Calculated properties

- HZO (Pc), -0.5% (001) biaxial strain: r2SCAN calculated smallest direct gap 4.767 eV